Computed values

Q: What does RPBE ΔSCF on r2SCAN+rVV10 geometries give for a surface Cu atom (bonded to H and 9 Cu; level with the adsorbate-free surface's top heavy atom; one of 3 alike) beside the adsorbed product of the step EtSH → SEt* + H* (EtSH dissociates at a bond to H) on bare Cu(111) (coverage 1.14 per nm²) (remark: its lab check passed, but had no case like this; the product may have lower forms)?
A: The Cu 2p3/2 core-level binding energy relative to E_F (calibrated against one experimental peak) is 932.71 eV and the Cu 2p3/2 relative binding energy (substrate line set to zero) is -0.10 eV.